At the PBEsol level, Sr2MgAg (space group #123) (remark: without LO-TO splitting) shows a maximum zone-center phonon frequency (no LO-TO splitting) of 162 1/cm.
At the LDA level, an As-for-Se substitution in Cu2HgSnSeTe3 (space group #8) (1/4 substitution) shows a density of states within about 0.4 eV of the Fermi energy of 0.274 states/eV per atom.
At the r2SCAN+D3(BJ) level, Ga4SiGeSe2 (space group #82) shows a volume of 23 Å3/atom.
According to r2SCAN+rVV10, a S-for-Se substitution in Ag5Se (space group #189) (1/6 substitution) has a density of states within about 0.4 eV of the Fermi energy of 0.207 states/eV per atom.
At the LDA level, a freestanding sheet of Hf3TiS2Se6 (space group #12) (2 ML) shows a valence band maximum below the vacuum level of 5.6 eV.
According to HSE06, TaNb4VN6 (space group #146) has a density of states within about 0.4 eV of the Fermi energy of 0.149 states/eV per atom.
According to MACE-MPA-0 (machine-learned potential), a neutral Fe vacancy in MnFeAl2 (space group Cmcm) (32-atom cell, from the pure elements) (remark: doubtful) has a formation energy E_f of 1.0 eV.
At the r2SCAN level, the (100) surface of Mn3B4 (space group Immm) (5.8 Å film) shows a computed band gap of 0.0 eV. When bulk Mn3B4 (Immm) is measured, the band gap is 0 eV (metallic, no gap).
At the r2SCAN level, a (110) slab of RbScO2 (approximately 10 Å thick, indexed in the unit cell of the ordered structure) shows a valence band maximum below the vacuum level of 4.5 eV.
According to HISS, BaAg2TiF8 (space group #10) has a computed widest DOS gap near the Fermi level EF of 4.907 eV and a computed E_gap (HOMO-LUMO) of 4.907 eV.
At the r2SCAN+D3(BJ) level, the (110) surface of PdAgZn2 (space group Fm-3m) (4.3 Å film) (remark: doubtful) shows a density of states within about 0.2 eV of the Fermi energy of 0.273 states/eV per atom.
At the PBEsol level, a neutral interstitial B atom in BaNi2Ga2 (space group #139) (25-site supercell) shows a density of states within about 0.4 eV of the Fermi energy of 0.628 states/eV per atom.
At the mBEEF level, the (10-10) surface of Rb3HCl2 (space group P-3m1) (11.7 Å film) shows a computed band gap of 2.9 eV.
At the r2SCAN level, Zn3CoTe4O12 (space group #2) shows a volume of 12 Å3/atom.
At the r2SCAN level, Mg7InCu2Ga2 (space group #1) (middle dopant–dopant configuration) shows a shortest In–In distance of 3.732 Å.
At the r2SCAN level, a neutral Au vacancy in Ba2PdAuAl4 (space group #38) (32-site supercell) shows a density of states within about 0.4 eV of the Fermi energy of 0.488 states/eV per atom.